DFT results

At the r²SCAN+rVV10 level, Sr3GaGe3 (space group Imm2) shows a ρ of 4.87 g/cm^3, an energy relative to the most stable decomposition products of 21 meV atom⁻¹, a crystal binding energy relative to isolated atoms of 3.69 eV/atom and a density of states at the Fermi energy of 0.38 per eV per atom.

At the r2SCAN level, B1 Ta2 (1 1 1) (space group I4/m, no. 87) shows a surface energy σ of 3.40 J/m^2.

According to r2SCAN, Ca2MnN3 (space group Cmce) has a maximum local magnetic moment of 1.27 μB, a μ_0M of 0.00 T and an energy of the lowest non-ferromagnetic order relative to the ferromagnetic state of -36 meV per magnetic atom.

According to HSEsol, CaAl2Te4 (space group P4/nbm) has a calculated minimum vertical gap between the valence and conduction bands of 2.00 eV and a ρ of 4.71 g/cm^3.